According to HSE06 on r2SCAN+rVV10 geometries, Hf₀.₅Zr₀.₅O₂ (polar orthorhombic Pca2₁) doped with Er on 6.25% of the cation sublattice and charge-balanced by vacancies on 1.56% of O sites (on a (001) polar-phase template at -2% epitaxial strain, in its own energetically favored orientation, one Hf₁₅Zr₁₅Er₂O₆₃ quasirandom configuration) (remark: not checked against measurements) has an energy above the polar Pca2_1 film of -28.3 meV per formula unit.
At the PBEsol level, Hf₀.₅Zr₀.₅O₂ (polar orthorhombic Pca2₁) doped with Be on 3.12% of the cation sublattice and charge-balanced by vacancies on 1.56% of O sites (ε = +2% (biaxial), (111) film, Zr₁₆Hf₁₅BeO₆₃ SQS supercell, uniform P reversal, oxygen moving across the cation planes via a Pbcm structure) (remark: the same calculation in r2SCAN+rVV10 missed its lab check; real films switch at far lower fields) shows an E_c,int from the path's maximum slope, forward direction of 15.4 MV/cm and an ideal coercive field from the steepest point of the switching energy profile, backward of 14.9 MV/cm.
According to HSE06 on r2SCAN+rVV10 geometries, tetragonal (P42/nmc) HfO2 with Lu on 6.25% of the cation sites and compensating vacancies on 1.56% of the O sites (clamped to the polar phase's (111) plane at -2% biaxial strain, in its own lowest orientation, one quasi-random Hf30Lu2O63 cell) (remark: the same calculation in r2SCAN+rVV10 missed its lab check; the tetragonal cell is distorted, and is tetragonal only on average) has an energy above the polar Pca2_1 film of 8.7 meV per formula unit.
At the HSE06 on r2SCAN+rVV10 geometries level, wurtzite AlN with Mg on 16.7% of the cation sites and Sn on 16.7% of the cation sites (stress-free, one quasi-random Al32Mg8Sn8N48 cell, uniform polarization reversal through the layered hexagonal structure) shows a calculated energy band gap (at the transition state) of 2.49 eV.
At the r2SCAN level, a Ga atom (bonded to 4 O; 3.65 Å from the defect) at an O vacancy with one H 2.5 Å away (charge -1; as H on metal; the missing O was bonded to 2 Ga and 2 Zn; the metals nearest to the vacant site are Zn at 1.6 Å, Ga at 2.1 Å, Ga at 2.2 Å, Zn at 2.4 Å and Ga at 3.6 Å) in amorphous ternary oxide containing gallium and zinc in a mole ratio of 2 to 1 (remark: such values missed their lab check; a learned potential made the glass; metals trap two of the electrons) shows a C_Q (e²qQ/h) of ⁷¹Ga of -10.9 MHz and a quadrupolar asymmetry parameter η_Q of 0.44.
According to PBEsol on r2SCAN geometries, titanium interstitial in amorphous Ru₅₀Ti₅₀ (atom relaxed after insertion at the largest voids, unweighted mean over sites) (remark: not checked against measurements; a learned potential made the glass) has a solution energy relative to bulk Ti of -0.53 eV and a dissolution energy at the saddle point of the lowest-barrier hop, relative to bulk Ti of 0.87 eV.
According to r2SCAN+rVV10//rev-vdW-DF2, CH₃C(CH₂)CH₃ on Al-terminated Ni₂Al₃(101̄1) (remark: the same calculation in rev-vdW-DF2 missed its lab check on binding energies) has an adsorption Gibbs free energy ΔG_ads(T, p) at T = 200 °C and p = 10 Pa, harmonic approximation of -0.25 eV, an adsorption Gibbs free energy ΔG_ads(T, p) at T = 300 °C and p = 10 Pa, harmonic approximation of 0.02 eV and an adsorption Gibbs free energy ΔG_ads(T, p) at T = 400 °C and p = 10 Pa, harmonic approximation of 0.29 eV.
At the r2SCAN+rVV10//rev-vdW-DF2 level, the reaction Pt(MeCp)(CH3)3* + H* → Pt(CH3)3* + MeCpH* on Pt(111) (MeCpH: 1-methylcyclopentadiene) (remark: the same calculation in rev-vdW-DF2 missed its lab check; only an estimate, as no saddle converged) shows an activation barrier from reactants adsorbed at infinite separation of 0.72 eV.
At the r2SCAN+rVV10//rev-vdW-DF2 level, CH3CCHC(CH3)O adsorbed on Co/Si-terminated CoSi2(110) (remark: the same calculation in rev-vdW-DF2 missed its lab check) shows an energy of formation from CH₄(g), H₂O(g) and H₂(g) of 3.98 eV.
At the RPBE//rev-vdW-DF2 level, the cleavage of cyclo[CH(SiI)CHCHCHCH]* into C5H5* and SiI* on the Si-terminated (021) facet of C49-phase TiSi₂ (cell edges a < c < b) shows an activation energy from the adsorbed reactant of 0.63 eV.
At the RPBE ΔSCF on r2SCAN+rVV10 geometries level, an O atom (in CO; bonded to C) of the adsorbed product of the step CoCp(CO)2 → Co(C5H5)(CO)* + CO* on pristine Ni(111) (coverage 1.20 × 10¹⁴ cm⁻²) (remark: not checked against measurements; the product may have lower forms) shows a ΔE_B(O 1s) + Φ(adsorbate-free surface), relative to gaseous (C5H5)Co(CO)2, O bonded to C of -3.20 eV.
At the r2SCAN+rVV10 level, a free-standing (110) film of 8 cation layers cut from monoclinic (P21/c) Hf0.5Zr0.5O2 (Hf and Zr in alternate planes, with 1 HCl taken up on each face per 38 Å² cell) (remark: not checked against measurements; sensitive to the arrangement of H; the k-mesh can miss a band edge) shows an EA (bulk band edge, higher-vacuum-level surface) of 3.89 eV and a χ (bulk CBM, lower-E_vac side) of 3.76 eV.